[rev-vdW-DF2] adsorbed Si on the (100) surface of ferromagnetic Ni, 1.8 Si/nm², most stable site (remark: this method missed its lab check on pure metals): energy of Si(s) → adsorbed Si, negative if exothermic = -1.25 eV
[RPBE on rescaled rev-vdW-DF2 geometries] atomic B on the Mo/Si-terminated tetragonal MoSi2(110) surface, 1.9 B/nm², most stable site (remark: the same calculation in rev-vdW-DF2 missed its lab check on pure metals): energy of adsorption per boron atom from BH3 gas with 3/2 H2 gas given off (negative for an exothermic process) = -0.14 eV
[BEEF-vdW on rescaled rev-vdW-DF2 geometries] atomic sulfur on Mo(111), 1.9 S/nm², most stable site (remark: the same calculation in rev-vdW-DF2 missed its lab check on pure metals): adsorption energy Ead of sulfur with μ_S = E(H2S) − E(H2) (gas-phase molecules, Ead < 0 exothermic) = -2.58 eV
[rev-vdW-DF2] adsorbed N atom on RhAl(110) with mixed Al–Rh termination, 1.3 N/nm², most stable site (remark: this method missed its lab check on pure metals): energy of adsorption per nitrogen atom from NH3 gas with 3/2 H2 gas given off (negative for an exothermic process) = 1.07 eV
[rev-vdW-DF2] adsorbed S on the (0001) surface of ferromagnetic Co, 2.1 S/nm², most stable site (remark: this method missed its lab check on pure metals): adsorption energy Ead of sulfur with μ_S = E(H2S) − E(H2) (gas-phase molecules, Ead < 0 exothermic) = -2.08 eV
[HSE06-D3(BJ)//r2SCAN+rVV10] clean GaAs(111)B-2×2, reaction Sb2(g) → Sb2* (adsorption of a growth species), 1.66 nm² cell (remark: not checked against measurements; a bond of the slab itself opens): adsorption energy E_ads (negative if bound) = -2.23 eV